Task: estimate the r²SCAN+rVV10 result for trigonal Ba2CaTe3 in P-3m1 (remark: without LO-TO splitting).
Answer: highest-frequency Γ mode without LO–TO splitting 189 cm-1